Simulation summary

BeV2N4 in I-42d / r2SCAN / net moment 0.00 μB per atom
NbPdP8 in P-1 / r2SCAN / volume 17.4 Å³ per atom
magnesium selenite (MgSeO3) in P2_13 / PBE / energy of formation -1.55 eV per atom [lab value: MgSeO3 (phase not stated): formation enthalpy -899.75 kJ/mol, or -1.8651 eV/atom (298 K)]
Cs5GdS4 in P-42_1c / PBE / volume 50.8 Å³ per atom